Simulation summary

trivalent germanium defect (bonded to two Ge and one O) capped with H near the (001) Ge/SiO<sub>2</sub> interface, 0.6 Å into the Ge from interface 1 / DFT-HSE06 (remark: one site in one model; a lower structure may be missing; not checked against measurements) / binding energy (positive if bound) relative to a free H atom (charge 0 before and after) 3.13 eV / binding energy (positive if bound) relative to a free H atom (Fermi level at the VBM of Ge) 3.00 eV / binding energy (positive if bound) relative to a free H atom (Fermi level at mid-gap of Ge) 2.83 eV / binding energy (positive if bound) relative to a free H atom (Fermi level at the CBM of Ge) 2.50 eV
tin on the indium site with added hydrogen near the interface of a-HfO<sub>2</sub> on a-In<sub>2</sub>O<sub>3</sub>, 6.6 Å into the amorphous In2O3 from interface 1 / DFT-HSE06 (remark: one site in one model; not checked against measurements) / binding energy (positive if bound) relative to a free H atom (Fermi level at the VBM of amorphous In2O3) 5.98 eV / binding energy (positive if bound) relative to a free H atom (Fermi level at mid-gap of amorphous In2O3) 4.96 eV / binding energy (positive if bound) relative to a free H atom (Fermi level at the CBM of amorphous In2O3) 3.95 eV
As dangling bond (backed by one Al, one Ga and one In) with added H near the interface of Al2O3 on As-terminated In0.5Ga0.5As(001), 0.8 Å into the In0.5Ga0.5As from interface 2, the lower As-terminated (001) face of In0.5Ga0.5As against Al2O3 / DFT-r2SCAN (remark: one site in one model; a lower structure may be missing; not checked against measurements) / binding energy (positive if bound) relative to a free H atom (Fermi level at the CBM of In0.5Ga0.5As) 2.58 eV
Mg on In's site with added H near the interface of amorphous Al2O3 on amorphous In3GaZn2O8, 2.4 Å into the amorphous In3GaZn2O8 from interface 1 / DFT-HSE06 (remark: one site in one model; includes a wider rearrangement of the stack; not checked against measurements) / binding energy (positive if bound) relative to a free H atom (charge +1 before and after) 3.60 eV / binding energy (positive if bound) relative to a free H atom (Fermi level at the VBM of amorphous In3GaZn2O8) 5.45 eV / binding energy (positive if bound) relative to a free H atom (Fermi level at mid-gap of amorphous In3GaZn2O8) 4.43 eV
Sn on Ga's site with added H near the interface of amorphous Al2O3 on amorphous InGa3Zn2O8, 0.7 Å into the amorphous InGa3Zn2O8 from interface 1 / DFT-r2SCAN (remark: one site in one model; not checked against measurements) / binding energy (positive if bound) relative to a free H atom (charge +1 before and after) 2.38 eV / binding energy (positive if bound) relative to a free H atom (charge 0 before and after) 3.58 eV / binding energy (positive if bound) relative to a free H atom (Fermi level at the CBM of amorphous InGa3Zn2O8) 2.96 eV
Fe_Ga+H near the a-SiO<sub>2</sub>/a-InGaZnO<sub>4</sub> interface (model 2), 4.1 Å into the amorphous InGaZnO4 from interface 1 / DFT-r2SCAN (remark: one site in one model; not checked against measurements) / binding energy (positive if bound) relative to a free H atom (charge +1 before and after) 4.09 eV / binding energy (positive if bound) relative to a free H atom (Fermi level at mid-gap of amorphous InGaZnO4) 3.87 eV / binding energy (positive if bound) relative to a free H atom (Fermi level at the CBM of amorphous InGaZnO4) 3.12 eV
N on Si's site with added H near the interface of HfO2/SiO2 on Si0.75Ge0.25(001) strained to Si, 2.7 Å into the Si0.75Ge0.25 from interface 1, the upper (001) face of Si0.75Ge0.25 against SiO2 / HISS (remark: one site in one model; not checked against measurements) / binding energy (positive if bound) relative to a free H atom (charge 0 before and after) 3.16 eV / binding energy (positive if bound) relative to a free H atom (Fermi level at the VBM of Si0.75Ge0.25) 3.16 eV / binding energy (positive if bound) relative to a free H atom (Fermi level at mid-gap of Si0.75Ge0.25) 3.16 eV / binding energy (positive if bound) relative to a free H atom (Fermi level at the CBM of Si0.75Ge0.25) 2.84 eV
substitutional W at the In site with added H near the interface between amorphous Al<sub>2</sub>O<sub>3</sub> and bixbyite In<sub>2</sub>O<sub>3</sub>(001), 6.6 Å into the bixbyite In2O3 from interface 1 / DFT-HSE06 (remark: one site in one model; the passivant doesn't stay bonded at the defect; an unsure charge correction; not checked against measurements) / binding energy (positive if bound) relative to a free H atom (Fermi level at the VBM of bixbyite In2O3) 4.78 eV / binding energy (positive if bound) relative to a free H atom (Fermi level at mid-gap of bixbyite In2O3) 3.48 eV
N dangling bond (backed by three Ga) with added H near the interface of Al2SiO5 on GaN(0001), 1.3 Å into the GaN from interface 2, the N face, (000-1), of GaN against Al2SiO5 / DFT-r2SCAN (remark: one site in one model; a lower structure may be missing; not checked against measurements) / binding energy (positive if bound) relative to a free H atom (charge 0 before and after) 4.79 eV / binding energy (positive if bound) relative to a free H atom (Fermi level at the VBM of GaN) 4.79 eV / binding energy (positive if bound) relative to a free H atom (Fermi level at mid-gap of GaN) 4.43 eV / binding energy (positive if bound) relative to a free H atom (Fermi level at the CBM of GaN) 3.25 eV
an O vacancy with added H near the interface of amorphous Al2O3 on amorphous InGaZnO4, 2.0 Å into the amorphous Al2O3 from interface 2 / DFT-HSE06 (remark: one site in one model; a lower structure may be missing; the passivant doesn't stay bonded at the defect; a nearby site is lower; a lower state of another sort isn't counted; includes a wider rearrangement of the stack; not checked against measurements) / binding energy (positive if bound) relative to a free H atom (Fermi level at the VBM of amorphous InGaZnO4) 5.36 eV / binding energy (positive if bound) relative to a free H atom (Fermi level at mid-gap of amorphous InGaZnO4) 4.05 eV / binding energy (positive if bound) relative to a free H atom (Fermi level at the CBM of amorphous InGaZnO4) 2.74 eV
V_O + H near the interface of a-Al<sub>2</sub>O<sub>3</sub> on a-InGaZn<sub>4</sub>O<sub>7</sub>, 1.0 Å into the amorphous InGaZn4O7 from interface 1 / DFT-r2SCAN (remark: one site in one model; not checked against measurements) / binding energy (positive if bound) relative to a free H atom (charge +1 before and after) 3.40 eV
Si dangling bond (backed by three O) with added H near the interface of SiO2 on Si(110), 4.3 Å into the amorphous SiO2 from interface 2 / DFT-HSE06 (remark: one site in one model; a lower structure may be missing; this method missed its lab check) / binding energy (positive if bound) relative to a free H atom (charge 0 before and after) 4.25 eV / binding energy (positive if bound) relative to a free H atom (Fermi level at the VBM of Si) 3.40 eV / binding energy (positive if bound) relative to a free H atom (Fermi level at mid-gap of Si) 3.96 eV / binding energy (positive if bound) relative to a free H atom (Fermi level at the CBM of Si) 4.25 eV
Ge dangling bond (backed by three O) with added H near the interface of nitrided GeO2 on Ge(001), 5.1 Å into the amorphous GeO2 from interface 1 / HISS (remark: one site in one model; the defect moves or rebonds away from this site; a lower structure may be missing; not checked against measurements) / binding energy (positive if bound) relative to a free H atom (Fermi level at the VBM of Ge) 3.30 eV
Sn on In's site with added H near the interface of amorphous HfO2 on amorphous In3GaZn2O8, 1.5 Å into the amorphous In3GaZn2O8 from interface 1 / DFT-r2SCAN (remark: one site in one model; not checked against measurements) / binding energy (positive if bound) relative to a free H atom (charge +1 before and after) 2.32 eV / binding energy (positive if bound) relative to a free H atom (Fermi level at the VBM of amorphous In3GaZn2O8) 4.21 eV / binding energy (positive if bound) relative to a free H atom (Fermi level at mid-gap of amorphous In3GaZn2O8) 3.62 eV / binding energy (positive if bound) relative to a free H atom (Fermi level at the CBM of amorphous In3GaZn2O8) 3.03 eV
nitrogen on the oxygen site with added hydrogen near the interface of a-HfO<sub>2</sub> on a-InGaZn<sub>4</sub>O<sub>7</sub>, 0.5 Å into the amorphous InGaZn4O7 from interface 1 / HISS (remark: one site in one model; its depth differs with its charge; the passivant doesn't stay bonded at the defect; a nearby site is lower; a lower state of another sort isn't counted; includes a wider rearrangement of the stack; not checked against measurements) / binding energy (positive if bound) relative to a free H atom (Fermi level at the VBM of amorphous InGaZn4O7) 8.43 eV / binding energy (positive if bound) relative to a free H atom (Fermi level at mid-gap of amorphous InGaZn4O7) 5.03 eV
SiO<sub>2</sub>/Si<sub>0.75</sub>Ge<sub>0.25</sub>(110) interface with the Si<sub>0.75</sub>Ge<sub>0.25</sub> strained to Si, Si dangling bond (backed by three Si, a centre of the Pb family) with added H near the interface, 1.0 Å into the Si0.75Ge0.25 from interface 1 / HISS (remark: one site in one model; a lower structure may be missing; the same calculation in HSE06 missed its lab check) / binding energy (positive if bound) relative to a free H atom (charge 0 before and after) 3.49 eV / binding energy (positive if bound) relative to a free H atom (Fermi level at the VBM of Si0.75Ge0.25) 3.49 eV / binding energy (positive if bound) relative to a free H atom (Fermi level at mid-gap of Si0.75Ge0.25) 3.49 eV / binding energy (positive if bound) relative to a free H atom (Fermi level at the CBM of Si0.75Ge0.25) 3.30 eV
a Ge dangling bond (backed by two Ge and one O) with added H near the interface of HfO2 on Ge(001), 0.3 Å into the Ge from interface 2, the lower (001) face of Ge against HfO2 / DFT-HSE06 (remark: one site in one model; a lower structure may be missing; not checked against measurements) / binding energy (positive if bound) relative to a free H atom (charge 0 before and after) 3.03 eV / binding energy (positive if bound) relative to a free H atom (Fermi level at the VBM of Ge) 3.03 eV / binding energy (positive if bound) relative to a free H atom (Fermi level at mid-gap of Ge) 2.72 eV / binding energy (positive if bound) relative to a free H atom (Fermi level at the CBM of Ge) 2.39 eV
trivalent silicon defect (bonded to two Si and one O) capped with H near the (001) Si/HfO<sub>2</sub> interface, 0.5 Å into the Si from interface 1, the upper (001) face of Si against HfO2 / DFT-HSE06 (remark: one site in one model; a lower structure may be missing; this method missed its lab check) / binding energy (positive if bound) relative to a free H atom (charge 0 before and after) 3.60 eV / binding energy (positive if bound) relative to a free H atom (Fermi level at the VBM of Si) 3.30 eV / binding energy (positive if bound) relative to a free H atom (Fermi level at mid-gap of Si) 3.60 eV / binding energy (positive if bound) relative to a free H atom (Fermi level at the CBM of Si) 3.50 eV
C dangling bond (backed by three Si) with added H near the interface of nitrided SiO2 on the polar faces of 4H-SiC, 1.0 Å into the 4H-SiC from interface 2, the C face, (000-1), of 4H-SiC against nitrided SiO2 / HISS (remark: one site in one model; a lower structure may be missing; the same calculation in HSE06 missed its lab check) / binding energy (positive if bound) relative to a free H atom (charge 0 before and after) 4.34 eV / binding energy (positive if bound) relative to a free H atom (Fermi level at the VBM of 4H-SiC) 4.34 eV / binding energy (positive if bound) relative to a free H atom (Fermi level at mid-gap of 4H-SiC) 4.34 eV / binding energy (positive if bound) relative to a free H atom (Fermi level at the CBM of 4H-SiC) 2.80 eV
O DB (two Al backbonds) + H near the a-Al<sub>2</sub>O<sub>3</sub>/ML-MoS<sub>2</sub> interface, 1.7 Å into the amorphous Al2O3 from interface 1 / HISS (remark: one site in one model; a lower structure may be missing; not checked against measurements) / binding energy (positive if bound) relative to a free H atom (charge 0 before and after) 5.57 eV / binding energy (positive if bound) relative to a free H atom (Fermi level at the VBM of monolayer MoS2) 5.57 eV / binding energy (positive if bound) relative to a free H atom (Fermi level at mid-gap of monolayer MoS2) 4.78 eV / binding energy (positive if bound) relative to a free H atom (Fermi level at the CBM of monolayer MoS2) 3.70 eV
an O vacancy with added H near the interface of orthorhombic Hf0.5Zr0.5O2(100) on amorphous SiO2, 0.3 Å into the orthorhombic Hf0.5Zr0.5O2 from interface 1 / DFT-r2SCAN (remark: one site in one model; not checked against measurements) / binding energy (positive if bound) relative to a free H atom (charge +1 before and after) 3.61 eV / binding energy (positive if bound) relative to a free H atom (charge 0 before and after) 1.72 eV
O DB (two Hf backbonds) + H near the a-HfO<sub>2</sub>/ML-WS<sub>2</sub> interface, 1.2 Å into the amorphous HfO2 from interface 1 / HISS (remark: one site in one model; a lower structure may be missing; not checked against measurements) / binding energy (positive if bound) relative to a free H atom (charge 0 before and after) 5.11 eV / binding energy (positive if bound) relative to a free H atom (Fermi level at the VBM of monolayer WS2) 5.11 eV / binding energy (positive if bound) relative to a free H atom (Fermi level at mid-gap of monolayer WS2) 4.19 eV / binding energy (positive if bound) relative to a free H atom (Fermi level at the CBM of monolayer WS2) 3.11 eV